COOH* on tmm-precovered Ru(10-15) (2.2 tmm/nm²), 1.35 nm² cell, tmm: trimethylenemethane by r2SCAN+rVV10//rev-vdW-DF2 (remark: the same calculation in rev-vdW-DF2 missed its lab check on clean surfaces; the layer rearranges into a lower form than its reference; the search may have missed a lower arrangement of the layer) => E_f [H₂O(g)/CH₄(g)/H₂(g) reference] 1.00 eV, change in adsorption energy relative to the clean surface (positive = weaker binding) 0.13 eV
non-crystalline Ga-Zn oxide of metal composition Ga:Zn = 5:1, O atom (bonded to 2 Ga and 1 Zn; 2.51 Å from the defect) at an O vacancy holding one H (charge +1; as H on metal; the missing O was bonded to 2 Ga and 1 Zn; nearest metals Ga at 1.6 Å, Zn at 2.3 Å, Ga at 2.8 Å, Ga at 2.8 Å and Ga at 3.2 Å) by HSE06 on r2SCAN geometries (remark: such values missed their lab check; a learned potential made the glass) => ¹⁷O quadrupole coupling constant (C_Q) 5.76 MHz
surface obtained by adding 7.3 O atoms per nm² to bare Al(111), recoil ejection of AlO from the surface, outward normal recoil on the AlO moiety as a whole, bridging ligands shared with neighbours included, surface coordination 8 Al-Al/1 Al-O/2 O-Al, Al 0.70 Å down from the highest atom, 0.83 nm² surface cell, 0 K by PBEsol on r2SCAN geometries (remark: the same calculation in r2SCAN missed its lab check on differences between elements' cohesive energies) => ΔE for removal of neutral AlO to infinity (all atoms frozen) 7.90 eV
tungsten film growth reaction WO₂Cl₂(g) + 3 HCOOH(g) → W(s) + 3 CO₂(g) + 2 HCl(g) + 2 H₂O(g) by ωB97M-V with measured sublimation enthalpies (remark: this method missed its lab check) => ΔH_298K for the reaction -0.47 eV
MgO (Fm-3m), F on O's site next to Ti on Mg's site, charge 0, spin 3/2, about Cs symmetry, nucleus: Ti with 5 O at 2.22 to 2.23 Å and 1 F at 2.28 Å, part of the defect and with the most spin by DFT-HSE06 => spin density integrated over the atom's Voronoi cell 2.159 electrons, s-orbital spin population in the atom's PAW sphere 0.022 electrons, local p-channel spin population (PAW-sphere projection) 0.020 electrons, d-orbital spin population in the atom's PAW sphere 1.942 electrons
Au₃Hf (Pmmn), top-surface normal (010), J in the surface plane, J ⊥ [100], single crystal, p = 0, b > a setting by r2SCAN + a Boltzmann size-effect model (remark: not checked against measurements; its bulk resistivity comes from a calculation that missed its lab check) => film resistivity ρ at t = 5 nm, T = 295 K 58.4 micro-ohm cm, film resistivity ρ at t = 10 nm, T = 295 K 46.2 micro-ohm cm, film resistivity ρ at t = 20 nm, T = 295 K 39.9 micro-ohm cm
(0001) face of bare rhenium, ordered monolayer of the carboxylic acid C7H6O2 (R-COOH → RCOO* + ½ H2, R = phenyl), molecular coverage 4.36 nm⁻², 2 per periodic cell by r2SCAN+rVV10 on rev-vdW-DF2 geometries (remark: not checked against measurements; a ring has leant over, and binds through its carbons) => grafting energy per molecule from the vapour onto the ungrafted surface (favourable when negative) -2.07 eV
GaF₃(01-12) with an extra GaF₃ formula unit, ligand transfer F* + HCl → Cl* + HF, which hands Cl to the added Ga atom (originally bonded to 6 F), surface area of 2.01 nm² per cell by rev-vdW-DF2//r2SCAN+rVV10 (remark: not checked against measurements) => reactant adsorption energy before reaction (negative means binding) -0.22 eV, energy of the separated products relative to the separated reactants, in the most stable surface configuration found -0.34 eV
non-crystalline In-Zn oxide of metal composition In:Zn = 5:1, O atom (bonded to 4 In at 2.10 to 2.18 Å), undefected host, quenched structure no. 5 by r2SCAN with semicore states (remark: such values missed their lab check; a learned potential made the glass) => ¹⁷O quadrupole coupling constant (C_Q) -2.18 MHz
Ir (Fm-3m), randomly placed Ti atoms on Ir sites, 2.9 per 100 lattice sites by r2SCAN on PBEsol geometries => density of states at the Fermi level 0.84 states/(eV atom)
bixbyite In2O3 (Ia-3), Zn on In's site, on the In site with 6 O neighbours at a mean 2.19 Å, net spin 2 μB at charge +1 and 1 μB at charge 0 by DFT-HSE06 (remark: the same atoms are lower as another defect; from an extrapolated curve; such barriers missed their lab check, and real ones can be far lower) => classical electron capture barrier at charge +1 from the configuration coordinate diagram 0.21 eV
[Mn(C₁₀H₁₂N₂O₈)(H₂O)]²⁻ dissolved in water, pentagonal bipyramidal, sextet, ligand bound by 2 amine N and 4 carboxyl O; ligand, in any protonation state: ethylenediaminetetraacetate by ωB97M-V/SMD//B3LYP-D4 with no outer waters => Mn charge in Knizia's intrinsic atomic orbital scheme 1.40 e, intrinsic atomic orbital charge on the ethylenediaminetetraacetate ligand -3.44 e, sum of IAO atomic charges over the coordinated water molecule 0.04 e, net atomic charge of the most positive H from IAO population analysis 0.421 e, Mn spin population 4.77